Simulation summary

Na2CuCrF7 (space group Pnma), (110) surface, ending in half a plane of F over F, F, 2 F, 2 F, Na4Cu2Cr2, 2 F, 2 F, F, F, 2 F and F, from the bulk band edges by r2SCAN+U => ionization energy 6.64 eV
MgP₂Si (space group Pna2₁), P vacancy defect (Vac_P), lattice site 4a (0.1 0.15 0.4), growth environment most favourable for its incorporation by r2SCAN with HSE06 band edges (remark: further charges may be stable) => defect formation energy ΔHD,q (q = +3, EF = EV) 0.73 eV, defect formation energy ΔHD,q (q = +2, EF = EV) 1.15 eV, defect formation energy ΔHD,q (q = +1, EF = EV) 1.65 eV, defect formation energy ΔHD,q (q = 0, EF = EV) 2.83 eV, defect formation energy ΔHD,q (q = -1, EF = EV) 4.41 eV
Na3Cd2AsO6 (space group C2/m), Cd vacancy by r2SCAN with HSE06 band edges => (1-/2-) charge transition level above the VBM 1.76 eV, (1-/2-) charge transition level below the CBM 1.20 eV
Fe₅Mn (001) (space group Amm2), terminated by Fe over Fe, Fe and Mn by DFT-r2SCAN => work function Φ 4.28 eV
TlF3 (space group Pnma), (031) surface, ending in Tl over 2 F, from the bulk band edges by DFT-r2SCAN => ionization energy 9.36 eV
P₂PrRh₂ (001) (space group P4/nmm), terminated by Pr over Rh by DFT-r2SCAN => work function Φ 2.73 eV
rhombohedral Bi₂Te₃, Bi vacancy defect (Vac_Bi) by r2SCAN+rVV10 with HSE06 band edges => (1+/3-) charge transition level above the VBM 0.30 eV, (1+/3-) charge transition level below the CBM 0.55 eV
Ba₃O₇Sc₂ (001) (space group I4/mmm), terminated by O over Ba by DFT-r2SCAN => work function Φ 4.18 eV